| Compound | Case | Functional | Remark | Electronic energy of the singlet relative to the triplet [eV] |
|---|---|---|---|---|
| gaseous SiH3OO⁺ | triplet, cation of: silylperoxyl radical | r2SCAN-D4//ωB97X-D3(BJ) | the singlet is spin-contaminated, so the true gap is probably about twice this; the ion is at best metastable | 0.45 |
| gaseous IrBr | name: iridium monobromide | PBE0-D3(BJ)//ωB97X-D3(BJ) | the singlet is spin-contaminated, so the true gap is probably about twice this | 0.33 |